Relaxed structures from a DFT study of Mo on Si's site at the 90° Shockley partial in Si (Fd-3m)

They can include metastable forms and reference structures, such as a clean host or a free molecule. Learned potentials proposed many of the starting structures, and made any amorphous part.

The defect in the dipole's cell (MoSi575, net moment 2 μB), relaxed in r2SCAN:
576
Lattice="18.8602 -18.9094 0.0129 21.0645 18.9094 -0.0214 0 0 15.3992" pbc="T T T"
Si 19.643 -16.15 0.019
Si 21.83 -15.347 0.019
Si 15.069 -13.002 0.013
Si 21.739 -12.99 0.014
Si 17.291 -12.205 0.016
Si 23.923 -12.159 0.012
Si 10.548 -9.872 0.015
Si 17.262 -9.839 0.012
Si 23.9 -9.817 0.008
Si 19.487 -9.053 0.011
Si 19.52 -6.692 0.011
Si 26.131 -6.694 0
Si 8.26 -5.885 0.009
Si 15.07 -5.899 0.005
Si 21.748 -5.902 0.008
Si 28.343 -5.926 0.022
Si 34.828 -3.657 -0.002
Si 28.39 -3.58 0.03
Si 15.168 -3.532 0.004
Si 21.853 -3.543 0.009
Si 3.682 -2.756 0.02
Si 17.442 -2.758 0.005
Si 24.087 -2.751 0.001
Si 17.737 -0.408 0.013
Si 1.085 0.396 0.031
Si 19.975 0.396 -0.005
Si 20.251 2.746 0.006
Si 34.034 2.688 0.023
Si 7.339 2.791 0.001
Si 13.741 2.894 0.017
Si 22.499 3.544 0.005
Si 36.237 3.543 0.011
Si 15.949 3.604 0.007
Si 16.013 5.94 0.01
Si 22.612 5.903 0.004
Si 29.351 5.855 0.028
Si 31.609 6.634 -0.004
Si 18.224 6.707 0.003
Si 24.855 6.681 0.006
Si 24.889 9.048 0.003
Si 11.643 9.064 -0.009
Si 18.248 9.053 0.006
Si 13.848 9.827 0.024
Si 20.455 9.847 -0.001
Si 27.125 9.832 0.014
Si 20.424 12.202 -0.003
Si 27.102 12.207 0.001
Si 16.029 12.923 -0.005
Si 22.632 12.995 -0.005
Si 22.539 15.353 -0.006
Si 18.117 16.127 -0.007
Si 3.351 -0.397 0.081
Si 7.63 0.428 0.071
Si 29.247 3.468 0.117
Si 13.828 12.16 0.057
Si 30.608 -2.86 0.161
Si 13.347 0.612 0.263
Si 31.17 -0.626 0.682
Si 11.134 0.616 1.255
Si 33.368 -0.622 1.677
Si 11.72 -3.426 1.805
Si 10.575 2.868 1.759
Si 16.334 -16.149 1.947
Si 18.532 -15.344 1.947
Si 18.423 -12.988 1.938
Si 25.024 -12.958 1.923
Si 13.896 -12.258 1.937
Si 20.63 -12.197 1.937
Si 13.892 -9.865 1.929
Si 20.598 -9.841 1.933
Si 27.187 -9.817 1.907
Si 16.132 -9.065 1.939
Si 29.405 -9.093 1.926
Si 9.43 -9.044 1.942
Si 22.807 -9.041 1.934
Si 29.402 -6.773 1.933
Si 16.167 -6.688 1.941
Si 22.836 -6.69 1.932
Si 9.436 -6.639 1.929
Si 18.414 -5.909 1.937
Si 25.052 -5.907 1.926
Si 11.687 -5.826 1.869
Si 25.143 -3.555 1.927
Si 4.835 -3.533 1.949
Si 18.518 -3.545 1.94
Si 33.761 -2.913 1.936
Si 20.769 -2.753 1.931
Si 14.057 -2.703 1.908
Si 21.042 -0.401 1.914
Si 27.615 -0.426 1.882
Si 23.312 0.39 1.866
Si 37.721 0.401 1.922
Si 23.595 2.741 1.926
Si 4.076 2.761 1.934
Si 16.961 2.754 1.937
Si 32.734 3.38 1.926
Si 19.187 3.544 1.933
Si 25.878 3.498 1.93
Si 6.227 3.609 1.905
Si 12.708 3.73 1.921
Si 32.72 5.796 1.919
Si 19.293 5.899 1.929
Si 25.979 5.874 1.922
Si 12.732 6.038 1.931
Si 14.947 6.739 1.934
Si 21.517 6.697 1.928
Si 8.341 6.77 1.862
Si 28.261 9.041 1.942
Si 14.952 9.067 1.946
Si 21.553 9.056 1.927
Si 17.154 9.84 1.932
Si 23.778 9.847 1.926
Si 17.123 12.18 1.934
Si 23.755 12.212 1.924
Si 19.312 12.985 1.924
Si 25.978 13.011 1.926
Si 19.219 15.335 1.919
Si 21.402 16.142 1.918
Si 21.09 18.501 1.93
Si 31.597 -6.014 2.022
Si 27.361 -2.783 1.957
Si 7.059 -2.706 1.956
Si 14.528 -0.374 2.009
Si 4.481 0.415 2.001
Si 16.745 0.4 1.961
Si 30.38 2.651 2.04
Si 28.239 6.646 1.967
Si 31.583 -3.69 2.096
Si 6.794 -0.339 2.107
Si 29.814 0.34 2.314
Si 11.233 -0.342 3.462
Si 34.263 0.334 3.687
Si 9.467 3.685 3.695
Si 26.09 -9.067 3.839
Si 12.776 -9.034 3.846
Si 12.793 -6.634 3.824
Si 24.077 -2.758 3.848
Si 10.66 -2.649 3.753
Si 24.295 -0.404 3.823
Si 36.574 -0.42 3.79
Si 1.109 0.405 3.849
Si 26.514 0.372 3.774
Si 33.986 2.701 3.827
Si 13.68 2.782 3.827
Si 22.506 3.542 3.85
Si 36.211 3.529 3.836
Si 22.622 5.905 3.848
Si 9.449 6.009 3.764
Si 24.868 6.688 3.845
Si 24.907 9.063 3.846
Si 20.415 12.193 3.849
Si 27.145 12.258 3.848
Si 22.621 12.986 3.846
Si 22.522 15.342 3.843
Si 18.113 16.142 3.841
Si 19.652 -16.146 3.872
Si 21.836 -15.341 3.872
Si 15.064 -13.013 3.858
Si 21.735 -12.991 3.862
Si 17.288 -12.215 3.861
Si 23.926 -12.192 3.858
Si 10.547 -9.873 3.862
Si 17.263 -9.85 3.859
Si 23.891 -9.849 3.856
Si 19.488 -9.061 3.858
Si 19.522 -6.701 3.857
Si 26.095 -6.739 3.85
Si 28.31 -6.037 3.855
Si 15.054 -5.872 3.864
Si 21.747 -5.905 3.856
Si 8.323 -5.804 3.864
Si 28.334 -3.73 3.864
Si 34.825 -3.62 3.888
Si 15.127 -3.495 3.87
Si 21.85 -3.55 3.852
Si 8.312 -3.389 3.854
Si 3.657 -2.765 3.865
Si 17.421 -2.745 3.867
Si 3.339 -0.404 3.872
Si 17.72 -0.395 3.922
Si 13.429 0.425 3.901
Si 19.991 0.394 3.873
Si 20.26 2.746 3.857
Si 26.978 2.701 3.873
Si 7.295 2.894 3.857
Si 15.895 3.554 3.856
Si 29.353 5.825 3.913
Si 15.988 5.906 3.859
Si 31.608 6.631 3.853
Si 18.204 6.685 3.853
Si 11.641 6.774 3.852
Si 18.237 9.033 3.852
Si 11.637 9.094 3.859
Si 13.856 9.815 3.879
Si 20.443 9.837 3.852
Si 27.145 9.868 3.857
Si 13.843 12.137 3.913
Si 16.023 12.948 3.866
Si 30.468 -2.868 4.026
Si 29.319 3.425 3.986
Si 7.705 0.603 4.123
Si 29.911 -0.615 4.526
Si 9.908 0.608 5.124
Si 27.696 -0.611 5.521
Si 10.443 2.852 5.628
Si 11.71 -3.436 5.739
Si 33.418 -0.433 5.718
Si 37.702 0.394 5.708
Si 8.356 6.75 5.715
Si 21.107 18.509 5.745
Si 16.3 -16.157 5.787
Si 18.508 -15.357 5.793
Si 18.413 -12.998 5.79
Si 25.023 -12.943 5.796
Si 13.94 -12.209 5.783
Si 20.622 -12.207 5.789
Si 20.588 -9.852 5.786
Si 13.915 -9.833 5.77
Si 27.194 -9.826 5.76
Si 22.796 -9.059 5.78
Si 29.4 -9.063 5.795
Si 9.429 -9.049 5.789
Si 16.15 -9.049 5.781
Si 16.181 -6.682 5.778
Si 22.818 -6.712 5.782
Si 29.398 -6.741 5.803
Si 9.434 -6.647 5.785
Si 31.603 -6 5.845
Si 18.426 -5.906 5.781
Si 25.029 -5.941 5.776
Si 11.681 -5.833 5.763
Si 25.092 -3.606 5.778
Si 4.82 -3.548 5.78
Si 18.533 -3.548 5.779
Si 27.302 -2.893 5.769
Si 20.783 -2.752 5.779
Si 33.708 -2.796 5.786
Si 7.03 -2.709 5.771
Si 14.017 -2.697 5.818
Si 21.063 -0.403 5.79
Si 4.322 0.409 5.823
Si 16.585 0.405 5.845
Si 23.302 0.403 5.771
Si 16.944 2.748 5.784
Si 4.083 2.773 5.783
Si 23.592 2.753 5.778
Si 19.175 3.537 5.775
Si 25.866 3.529 5.776
Si 32.859 3.506 5.786
Si 6.238 3.632 5.801
Si 12.655 3.585 5.755
Si 12.7 5.93 5.763
Si 19.29 5.895 5.776
Si 25.968 5.895 5.777
Si 32.783 5.879 5.774
Si 14.913 6.695 5.785
Si 21.516 6.689 5.772
Si 28.223 6.669 5.805
Si 14.935 9.035 5.801
Si 21.552 9.049 5.773
Si 28.255 9.054 5.785
Si 17.144 9.811 5.778
Si 23.776 9.837 5.771
Si 17.124 12.152 5.775
Si 23.75 12.201 5.768
Si 19.307 12.985 5.772
Si 25.97 12.999 5.77
Si 19.219 15.343 5.768
Si 21.406 16.146 5.768
Si 31.581 -3.677 5.9
Si 6.53 -0.374 5.883
Si 14.263 -0.335 5.947
Si 30.635 2.68 5.884
Si 31.232 0.372 6.175
Si 9.815 -0.373 7.309
Si 26.777 0.335 7.538
Si 10.41 -2.682 7.596
Si 24.453 -0.409 7.639
Si 34.52 0.369 7.606
Si 9.464 3.677 7.588
Si 9.44 6 7.642
Si 19.645 -16.149 7.716
Si 21.832 -15.347 7.718
Si 15.071 -12.999 7.714
Si 21.739 -12.989 7.714
Si 17.292 -12.203 7.716
Si 23.923 -12.159 7.712
Si 10.549 -9.866 7.716
Si 17.262 -9.838 7.713
Si 23.9 -9.817 7.708
Si 12.785 -9.054 7.697
Si 19.488 -9.052 7.711
Si 26.107 -9.035 7.686
Si 12.815 -6.669 7.675
Si 19.521 -6.692 7.711
Si 26.13 -6.695 7.701
Si 8.26 -5.884 7.71
Si 15.07 -5.898 7.705
Si 21.749 -5.901 7.708
Si 28.342 -5.928 7.723
Si 28.388 -3.582 7.731
Si 34.812 -3.638 7.684
Si 8.187 -3.511 7.699
Si 15.168 -3.532 7.704
Si 21.854 -3.542 7.708
Si 3.682 -2.755 7.72
Si 17.442 -2.758 7.704
Si 24.09 -2.751 7.7
Si 17.736 -0.408 7.712
Si 36.729 -0.413 7.665
Si 1.088 0.397 7.729
Si 19.975 0.395 7.693
Si 20.246 2.745 7.701
Si 27.017 2.697 7.661
Si 34.013 2.704 7.717
Si 7.34 2.792 7.702
Si 13.739 2.894 7.717
Si 29.327 3.44 7.727
Si 22.49 3.545 7.696
Si 36.225 3.546 7.705
Si 15.947 3.604 7.707
Si 29.358 5.836 7.716
Si 16.012 5.939 7.709
Si 22.61 5.903 7.701
Si 31.609 6.641 7.698
Si 11.644 6.743 7.684
Si 18.223 6.706 7.702
Si 24.854 6.684 7.7
Si 24.889 9.05 7.7
Si 11.642 9.066 7.692
Si 18.248 9.051 7.704
Si 13.848 9.827 7.726
Si 20.454 9.848 7.698
Si 27.123 9.837 7.708
Si 20.424 12.203 7.696
Si 27.102 12.211 7.698
Si 16.023 12.937 7.689
Si 22.632 12.995 7.695
Si 22.54 15.354 7.692
Si 18.107 16.132 7.69
Si 3.352 -0.397 7.781
Si 7.631 0.429 7.772
Si 13.827 12.161 7.76
Si 30.602 -2.85 7.86
Si 13.347 0.611 7.963
Si 31.139 -0.606 8.365
Si 11.134 0.616 8.955
Si 33.347 -0.614 9.364
Si 11.72 -3.426 9.506
Si 10.576 2.868 9.46
Si 16.334 -16.149 9.637
Si 18.531 -15.345 9.642
Si 18.423 -12.989 9.639
Si 25.024 -12.957 9.623
Si 13.895 -12.259 9.638
Si 20.63 -12.197 9.637
Si 13.892 -9.866 9.63
Si 20.599 -9.841 9.633
Si 27.187 -9.815 9.608
Si 16.132 -9.065 9.639
Si 29.404 -9.09 9.628
Si 9.43 -9.044 9.643
Si 22.807 -9.04 9.635
Si 29.402 -6.769 9.636
Si 16.167 -6.688 9.641
Si 22.837 -6.69 9.633
Si 9.436 -6.639 9.63
Si 18.414 -5.909 9.637
Si 25.053 -5.906 9.626
Si 11.687 -5.826 9.569
Si 25.144 -3.554 9.628
Si 4.835 -3.533 9.649
Si 18.518 -3.545 9.64
Si 33.754 -2.904 9.628
Si 20.77 -2.753 9.63
Si 14.057 -2.703 9.608
Si 21.044 -0.402 9.612
Si 27.615 -0.424 9.584
Si 23.315 0.389 9.562
Si 37.719 0.401 9.612
Si 23.593 2.741 9.606
Si 4.077 2.762 9.634
Si 16.961 2.754 9.636
Si 32.728 3.381 9.634
Si 19.186 3.544 9.632
Si 25.872 3.501 9.588
Si 6.227 3.61 9.605
Si 12.709 3.73 9.622
Si 32.719 5.796 9.621
Si 19.294 5.898 9.628
Si 25.978 5.876 9.614
Si 12.732 6.037 9.631
Si 28.237 6.649 9.644
Si 14.947 6.738 9.635
Si 21.517 6.697 9.626
Si 8.342 6.771 9.562
Si 28.26 9.043 9.629
Si 14.953 9.066 9.646
Si 21.554 9.056 9.625
Si 17.154 9.84 9.627
Si 23.778 9.847 9.624
Si 17.123 12.181 9.623
Si 23.756 12.212 9.623
Si 19.312 12.985 9.621
Si 25.979 13.01 9.625
Si 19.218 15.335 9.613
Si 21.401 16.142 9.615
Si 21.088 18.501 9.625
Si 31.595 -6.005 9.724
Si 27.361 -2.78 9.657
Si 7.059 -2.706 9.656
Si 14.528 -0.374 9.709
Si 4.482 0.415 9.701
Si 16.745 0.399 9.66
Si 30.369 2.658 9.711
Si 31.576 -3.679 9.796
Si 6.794 -0.339 9.807
Si 29.808 0.353 10.022
Si 11.233 -0.342 11.162
Si 34.271 0.322 11.376
Si 9.467 3.685 11.395
Si 26.093 -9.06 11.54
Si 12.774 -9.037 11.547
Si 12.792 -6.636 11.525
Si 24.076 -2.758 11.548
Si 10.659 -2.65 11.453
Si 24.293 -0.405 11.523
Si 36.58 -0.424 11.482
Si 1.107 0.405 11.546
Si 26.51 0.37 11.474
Si 26.923 2.709 11.544
Si 34.001 2.686 11.52
Si 13.682 2.782 11.527
Si 22.512 3.541 11.541
Si 36.22 3.525 11.529
Si 22.623 5.904 11.545
Si 9.449 6.009 11.464
Si 24.869 6.686 11.54
Si 18.237 9.034 11.549
Si 24.907 9.062 11.544
Si 20.415 12.192 11.547
Si 27.145 12.254 11.546
Si 22.621 12.985 11.546
Si 22.522 15.341 11.54
Si 18.118 16.139 11.537
Si 19.65 -16.146 11.569
Si 21.835 -15.34 11.57
Si 15.061 -13.018 11.559
Si 21.736 -12.989 11.562
Si 17.286 -12.217 11.562
Si 23.928 -12.19 11.557
Si 10.546 -9.88 11.564
Si 17.262 -9.852 11.559
Si 23.894 -9.846 11.556
Si 19.487 -9.062 11.558
Si 19.522 -6.702 11.557
Si 26.101 -6.73 11.551
Si 28.317 -6.02 11.558
Si 15.054 -5.873 11.564
Si 21.746 -5.905 11.556
Si 8.323 -5.805 11.564
Si 28.346 -3.707 11.568
Si 21.849 -3.55 11.552
Si 34.834 -3.633 11.569
Si 15.127 -3.495 11.569
Si 8.311 -3.39 11.554
Si 3.657 -2.766 11.564
Si 17.421 -2.745 11.566
Si 3.338 -0.405 11.57
Si 17.721 -0.395 11.621
Si 13.429 0.424 11.601
Si 19.993 0.394 11.571
Si 20.264 2.746 11.553
Si 7.294 2.893 11.557
Si 29.225 3.455 11.598
Si 15.897 3.553 11.557
Si 29.339 5.844 11.596
Si 15.99 5.905 11.559
Si 31.603 6.622 11.556
Si 18.206 6.685 11.552
Si 11.641 6.774 11.552
Si 11.638 9.094 11.559
Si 13.856 9.816 11.578
Si 20.445 9.836 11.551
Si 27.147 9.863 11.552
Si 13.843 12.139 11.61
Si 16.027 12.939 11.557
Si 30.479 -2.831 11.729
Si 7.704 0.603 11.823
Si 29.932 -0.551 12.257
Si 9.907 0.608 12.824
Si 27.706 -0.586 13.23
Si 10.443 2.852 13.327
Si 11.71 -3.437 13.438
Si 33.492 -0.499 13.415
Si 37.703 0.391 13.406
Si 8.356 6.751 13.414
Si 21.108 18.508 13.443
Si 16.302 -16.16 13.486
Si 18.509 -15.358 13.492
Si 18.413 -12.999 13.489
Si 25.023 -12.942 13.496
Si 13.928 -12.22 13.482
Si 20.622 -12.207 13.488
Si 20.589 -9.851 13.486
Si 13.911 -9.841 13.47
Si 27.195 -9.825 13.459
Si 9.428 -9.052 13.489
Si 16.147 -9.054 13.481
Si 22.797 -9.056 13.48
Si 29.4 -9.061 13.494
Si 16.179 -6.685 13.478
Si 22.821 -6.71 13.481
Si 29.401 -6.738 13.502
Si 9.433 -6.65 13.485
Si 31.604 -5.994 13.541
Si 18.424 -5.908 13.481
Si 25.032 -5.935 13.476
Si 11.68 -5.835 13.463
Si 4.819 -3.551 13.48
Si 25.097 -3.598 13.478
Si 18.532 -3.549 13.479
Si 27.306 -2.875 13.47
Si 20.782 -2.752 13.479
Si 33.741 -2.843 13.486
Si 7.029 -2.709 13.47
Si 14.017 -2.697 13.518
Si 21.062 -0.403 13.489
Si 4.32 0.409 13.522
Si 16.587 0.405 13.545
Si 23.3 0.403 13.47
Si 16.949 2.748 13.484
Si 4.08 2.773 13.483
Si 23.586 2.754 13.478
Si 32.875 3.447 13.486
Si 19.183 3.537 13.475
Si 25.854 3.534 13.474
Si 6.236 3.632 13.5
Si 12.656 3.584 13.454
Si 32.772 5.842 13.475
Si 12.701 5.929 13.462
Si 19.292 5.896 13.476
Si 25.964 5.898 13.477
Si 14.913 6.695 13.484
Si 21.519 6.688 13.472
Si 28.219 6.669 13.504
Si 14.936 9.034 13.499
Si 21.554 9.048 13.473
Si 28.253 9.052 13.485
Si 17.146 9.81 13.476
Si 23.778 9.835 13.471
Si 17.126 12.15 13.472
Si 23.75 12.199 13.468
Si 19.309 12.983 13.471
Si 25.971 12.995 13.47
Si 19.222 15.339 13.466
Si 21.408 16.145 13.467
Si 31.59 -3.669 13.594
Si 6.528 -0.374 13.583
Si 14.264 -0.336 13.646
Mo 30.533 2.649 13.577
Si 31.36 0.328 13.899
Si 9.814 -0.374 15.009
Si 26.765 0.337 15.244
Si 10.409 -2.682 15.296
Si 24.446 -0.41 15.341
Si 34.54 0.355 15.314
Si 9.463 3.677 15.286
Si 9.44 6 15.341
Si 12.783 -9.057 15.396
Si 26.107 -9.035 15.385
Si 12.814 -6.67 15.374
Si 8.186 -3.511 15.398
Si 36.746 -0.418 15.37
Si 26.967 2.699 15.381
Si 11.644 6.742 15.382
